Task: estimate the HSE06 result for Ca at the Y position (Ca<sub>Y</sub>) in Ga<sub>2</sub>YZn [P4/mmm] (1 in 8).
Answer: DOS near E<sub>F</sub> (about ±0.4 eV) 0.302 states/eV per atom

Q: What does HSE06 give for a neutral missing B atom (V<sub>B</sub>) in BCeNi<sub>4</sub> [P6/mmm] (36-atom cell)?
A: The DOS near E<sub>F</sub> (about ±0.4 eV) is 0.505 states/eV per atom.

Q: What does rVV10 give for Ge<sub>4</sub>NiPt<sub>4</sub>Ru [Amm2]?
A: The DOS near E<sub>F</sub> (about ±0.4 eV) is 0.483 states/eV per atom.

Task: estimate the PBEsol result for CrGe<sub>2</sub> [Pnma].
Answer: DOS near E<sub>F</sub> (about ±0.4 eV) 0.326 states/eV per atom, modulus of rigidity (Hill average) 114.9 GPa, Hill Young's modulus E<sub>H</sub> 278.1 GPa, Hill-averaged Poisson ratio 0.210, polycrystalline longitudinal sound velocity 6.329 km/s and speed of sound (shear waves, polycrystal) 3.835 km/s